1. AuScTe2 (P-421m): r2SCAN+rVV10 (remark: without LO-TO splitting) highest-frequency Γ mode without LO–TO splitting 216 cm⁻¹
2. magnesium cyanamide (MgCN2) (I-42d, #122): r2SCAN (remark: without LO-TO splitting) highest-frequency Γ mode without LO–TO splitting 2121 cm⁻¹
3. Mg2GeSe4 (I-42m, #121): r2SCAN+rVV10 (remark: without LO-TO splitting) highest-frequency Γ mode without LO–TO splitting 293 cm⁻¹
4. LaV3O9 (C2221): r2SCAN (remark: without LO-TO splitting) highest-frequency Γ mode without LO–TO splitting 995 cm⁻¹
5. rhombohedral iron trifluoride (R-3c, #167): r2SCAN+U (remark: without LO-TO splitting) highest-frequency Γ mode without LO–TO splitting 633 cm⁻¹
6. YVF6 (Fm-3m, #225): r2SCAN+U (remark: has imaginary modes; without LO-TO splitting) highest-frequency Γ mode without LO–TO splitting 639 cm⁻¹
7. K2NbCl6 (P4/mnc): r2SCAN+rVV10 (remark: without LO-TO splitting) highest-frequency Γ mode without LO–TO splitting 340 cm⁻¹
8. BaCaZnSe3 (Cmcm): r2SCAN+rVV10 (remark: without LO-TO splitting) highest-frequency Γ mode without LO–TO splitting 250 cm⁻¹
9. rubidium hydroxide (RbOH) (Cmc2_1, #36): r2SCAN (remark: without LO-TO splitting) highest-frequency Γ mode without LO–TO splitting 3603 cm⁻¹
10. strontium orthoborate (Sr3(BO3)2) (R-3c, #167): r2SCAN (remark: without LO-TO splitting) highest-frequency Γ mode without LO–TO splitting 1238 cm⁻¹
11. K2PdAs2 (Cmcm, #63): r2SCAN+rVV10 (remark: without LO-TO splitting) highest-frequency Γ mode without LO–TO splitting 287 cm⁻¹
12. ZnFe2(AsO4)2(OH)2 (P21/c): r2SCAN+U (remark: without LO-TO splitting) highest-frequency Γ mode without LO–TO splitting 3499 cm⁻¹
13. NaC6O2Br4 (P2_1/c, #14): r2SCAN+rVV10 (remark: without LO-TO splitting) highest-frequency Γ mode without LO–TO splitting 1583 cm⁻¹
14. Er(SeO3)F (P2_1/c, #14): r2SCAN (remark: without LO-TO splitting) highest-frequency Γ mode without LO–TO splitting 841 cm⁻¹
15. CaNiGe (P4/nmm, #129): r2SCAN (remark: without LO-TO splitting) highest-frequency Γ mode without LO–TO splitting 227 cm⁻¹
16. Li2Al2Si3O10·2H2O (Fdd2, #43): r2SCAN (remark: without LO-TO splitting) highest-frequency Γ mode without LO–TO splitting 3737 cm⁻¹